Computed values

| compound | space group | case | theory | formation enthalpy [eV atom⁻¹] |
|---|---|---|---|---|
| MnBe3 | #25 | - | DFT (r2SCAN) | -0.17 |
| ZnAl2TiS6 | #8 | non-spin-polarized | r2SCAN+rVV10 | -1.29 |
| SrSc2SiO6 | #2 | - | DFT (r2SCAN) | -3.52 |
| CoGe7 | #2 | - | DFT (r2SCAN) | 0.06 |